DFT results

K3AgBr2 [I4/mmm, No. 139]; HSE; calculated smallest direct gap 2.329 eV
MgIn2Se4 [P-42m, No. 111]; r²SCAN-L; volume 28.6 Å³ per atom
Ti3N [R-3c, No. 167]; HISS; density of states within about 0.2 eV of the Fermi level 0.476 states/eV per atom
In3Al4P7 [R3m, No. 160], same cell size and shape as In3Al4As7; HISS+SOC; calculated smallest direct gap 2.346 eV
InAl3AsBi3 [R3m]; GGA-PBEsol; bulk modulus 45 GPa
Zn3MoO6 [R-3]; r²SCAN+rVV10; mean electron effective mass 1.03 electron masses
ScAgAl [P-6m2, No. 187]; HSE; elastic Debye temperature 396.1 K
TiAg2Sb [P4/mmm, No. 123]; BLYP; formation energy -0.01 eV per atom
Ti2GaN [R-3m]; PET-OMat-S (machine-learned potential); shear modulus (Hill average) 83.51 GPa; Young's modulus (Hill average) 209.3 GPa; elastic constant C11 259.8 GPa; elastic constant C12 70.33 GPa; elastic constant C13 84.11 GPa; elastic constant C33 277.6 GPa
Na2LaScSeS3 [Pm], +2% biaxial strain in the (010) plane; HSE; calculated smallest direct gap 2.837 eV; energy relative to the unstrained cell 5.241 meV/atom; mean in-plane stress, positive in tension 1.722 GPa
Sn2Ge5Si [P3m1]; PET-OMat-S (machine-learned potential); formation energy 0.06 eV per atom
Y2IrNi3 [R-3m, No. 166]; PET-OMat-S (machine-learned potential); shear modulus (Hill average) 54.60 GPa; Young's modulus (Hill average) 144.0 GPa; elastic constant C11 206.2 GPa; elastic constant C12 97.62 GPa; elastic constant C13 91.01 GPa; elastic constant C33 222.4 GPa